DFT results

stannite CZTS, nickel dopant on a tin site (NiSn), at the defect's most favorable μ limit
functional: r²SCAN with HSE06 band edges
defect formation energy at mid-gap: 1.10 eV

CrHfP (Pnma, No. 62), Al as a dilute alloying solute
functional: DFT-r2SCAN
remark: it replaces P; with a chemical potential of -2.32 eV for the replaced atom
solution energy relative to the elemental solute: -0.05 eV

IGZO (P2/m, No. 10), fluorine dopant on an oxygen site neighboring a tungsten dopant on an indium site (FO–WIn), compositionally ordered alloy
functional: DFT-HSE06
remark: shallow levels aren't counted
lower limit of the stable charge-state range: 2 e

Sc3Ge7 (Cmmm), (001) surface, ending in ScGe4 over Sc2Ge3
functional: DFT-r2SCAN
work function φ: 4.42 eV